Calculated properties

| formula | space group | system | method | remark | result |
|---|---|---|---|---|---|
| Mg<sub>2</sub>CdAsP | Pmm2, no. 25 | m/n superlattice, m = 1, n = 1 | DFT (PBEsol) | - | density of states within about 0.4 eV of the Fermi level 0.139 states/eV per atom |
| Nb<sub>2</sub>CN | P-6m2, no. 187 | m/n superlattice, m = 1, n = 1 | DFT (PBEsol) | - | density of states within about 0.4 eV of the Fermi level 0.497 states/eV per atom |
| NbMoCr2Al2C2 | P3m1 | 2 + 2 superlattice | DFT-LDA | doubtful: differences from other cells or methods may come from unequal k-meshes, smearings or other settings | density of states within about 0.4 eV of the Fermi level 0.668 states/eV per atom |
| NbW | P4/mmm, no. 123 | m/n superlattice, m = 3, n = 3 | PBE+SOC | - | density of states within about 0.4 eV of the Fermi level 0.670 states/eV per atom |
| KLaBi | Imm2, no. 44 | - | LAK | - | density of states within about 0.4 eV of the Fermi level 0.481 states/eV per atom |
| MnCoPt<sub>3</sub>Ni<sub>3</sub> | Pmmm, no. 47 | m/n superlattice, m = 2, n = 2 | DFT (PBE) | - | density of states within about 0.4 eV of the Fermi level 1.124 states/eV per atom; spin polarisation near the Fermi level -29.88 %; largest spin moment on one atom 3.404 μB |
| TiNbCo<sub>2</sub>Pt<sub>2</sub>Al<sub>2</sub> | Pmmm, no. 47 | m/n superlattice, m = 1, n = 1 | LDA (VWN) | doubtful: the average over energy may be far from the value at the Fermi level itself, and can even change the other way | density of states within about 0.4 eV of the Fermi level 1.007 states/eV per atom |
| ZrClF | P6<sub>3</sub>/mmc, no. 194 | - | SCAN | - | density of states within about 0.4 eV of the Fermi level 0.804 states/eV per atom |
| Co<sub>2</sub>Cu<sub>2</sub>AlIn | P3m1, no. 156 | m/n superlattice, m = 1, n = 1 | SCAN | - | density of states within about 0.4 eV of the Fermi level 0.468 states/eV per atom; spin polarisation near the Fermi level -26.34 %; largest spin moment on one atom 1.743 μB |
| Pt<sub>6</sub>SbAs | I4mm, no. 107 | m/n superlattice, m = 1, n = 1 | vdW-DF-C09 | - | density of states within about 0.4 eV of the Fermi level 0.470 states/eV per atom |
| ZrSnSe<sub>4</sub> | C2/m, no. 12 | - | r2SCAN+rVV10 | - | density of states within about 0.4 eV of the Fermi level 0.172 states/eV per atom |
| HfScV<sub>2</sub>Al<sub>4</sub>Sb<sub>4</sub> | C222, no. 21 | m/n superlattice, m = 1, n = 1 | r2SCAN meta-GGA | - | density of states within about 0.4 eV of the Fermi level 0.475 states/eV per atom |